DFT results

Task: estimate the HSE06 with spin–orbit coupling result for hole carriers in Mg$_{2}$Ga$_{2}$Se$_{2}$S$_{3}$ (P$\bar{3}$m1).
Answer: 900 K Seebeck coefficient when doped to 1e+18 carriers per cubic centimeter 744 uV/K, 900 K Seebeck coefficient when doped to 1e+19 carriers per cubic centimeter 546 uV/K, 900 K Seebeck coefficient when doped to 1e+20 carriers per cubic centimeter 348 uV/K and 900 K Seebeck coefficient when doped to 1e+21 carriers per cubic centimeter 155 uV/K

Q: What does r2SCAN+rVV10 give for RhSiTe$_{3}$ (R$\bar{3}$) (300 K)?
A: The median group velocity v$_{g}$ of the heat carriers in the direction of maximum thermal conductivity is 2.1 km/s and the median lifetime of phonons carrying heat along the best-conducting direction is 54 ps.

Task: estimate the r2SCAN+rVV10 result for As$_{2}$TeSe$_{2}$ (R3m).
Answer: E_above_hull 21 meV/atom, cohesive energy 2.88 eV/atom, density 5.84 g/cc and formation energy with SOC -0.070 eV/atom

Q: What does r2SCAN+rVV10 give for ScInSe$_{3}$ (Cmc2$_{1}$)?
A: The nearest-neighbour bond length d(In–Se) is 2.59 angstrom and the nearest-neighbour bond length d(Sc–Se) is 2.65 angstrom.

Task: estimate the r²SCAN result for BaPdO$_{2}$ (Cmcm).
Answer: u$_{rms}$(O) along a at 298 K 0.130 angstrom, root-mean-square displacement of oxygen atoms along b at 298 K 0.087 angstrom and rms vibrational amplitude of oxygen in the c direction at 298 K 0.081 angstrom

Q: What does r2SCAN with spin–orbit coupling give for Ag2In2Te3S (C2) (remark: The undoped crystal's own electrons and holes change the coefficient by 10 μV/K or more up to 10¹⁸ per cm³ at 600 K and up to 10¹⁹ at 900 K, and the second set's often at heavier doping and lower temperature too. Those values, of which some even have their sign reversed, hang on the gap, and on giving electrons and holes the same relaxation time. r2SCAN usually makes a gap too narrow. HSE06 gives these bands a gap of 0.94 eV)?
A: The undoped electrical conductivity over relaxation time along the best-conducting direction at 300 K is 4.6e-05 ×10¹⁸ per Ω m s, the undoped electrical conductivity over relaxation time along the best-conducting direction at 600 K is 0.022 ×10¹⁸ per Ω m s, the undoped electrical conductivity over relaxation time along the best-conducting direction at 900 K is 0.22 ×10¹⁸ per Ω m s, the second-largest principal value of intrinsic σ/τ at 300 K is 3.2e-05 ×10¹⁸ per Ω m s, the second-largest principal value of intrinsic σ/τ at 600 K is 0.016 ×10¹⁸ per Ω m s and the second-largest principal value of intrinsic σ/τ at 900 K is 0.17 ×10¹⁸ per Ω m s.

Task: estimate the r²SCAN result for half-Heusler HfCoBi.
Answer: specific isochoric heat capacity c$_{v}$ at T = 298 K 0.159 J g⁻¹ K⁻¹

Q: What does r2SCAN with spin–orbit coupling give for hole carriers in Ca$_{7}$H$_{12}$Cl$_{2}$ (P$\bar{6}$) (remark: The holes are so heavy that they may hop rather than move in bands, which the calculation assumes)?
A: The 600 K Seebeck coefficient when doped to 1e+18 carriers per cubic centimeter is 808 uV/K, the 600 K Seebeck coefficient when doped to 1e+19 carriers per cubic centimeter is 609 uV/K, the 600 K Seebeck coefficient when doped to 1e+20 carriers per cubic centimeter is 411 uV/K and the 600 K Seebeck coefficient when doped to 1e+21 carriers per cubic centimeter is 210 uV/K.

Task: estimate the r²SCAN result for BaCa(CO3)2 (P21/m).
Answer: ω$_{max}$ 1592 1/cm, frequency of the uppermost LO branch as q → 0 1591 1/cm, mean phonon frequency 524 1/cm, θ$_{D}$ (from mean phonon frequency) 1006 K, largest frequency gap in the phonon band structure 304 1/cm and zero-point energy correction 97.5 meV/atom

Q: What does r2SCAN with spin–orbit coupling give for electrons in Sr3Ta2O8 (C2/c)?
A: The maximum S²σ/τ at 300 K is 8.8 ×10¹⁰ W/(m K² s), the maximum S²σ/τ at 600 K is 12 ×10¹⁰ W/(m K² s) and the maximum S²σ/τ at 900 K is 13 ×10¹⁰ W/(m K² s).

Q: What does GGA-PBEsol give for Mn$_{5}$Ga$_{2}$Si (I4/mmm)?
A: The majority-spin plasma energy is 2.4 eV, the N(E$_{F}$) for majority spin is 0.17 per eV per atom, the majority-spin electron–phonon coupling constant λ is 0.19, the majority-spin transport electron-phonon coupling constant is 0.20, the ħω_p (minority spin) is 2.5 eV and the Fermi-level DOS of minority-spin electrons is 0.40 per eV per atom.

Q: What does r²SCAN give for Ti$_{2}$ZnGa$_{3}$ (Cmmm)?
A: The ω$_{p}$ (E ∥ a) is 5.2 eV, the plasma frequency along the b axis is 4.3 eV and the ω$_{p}$ (E ∥ c) is 3.8 eV.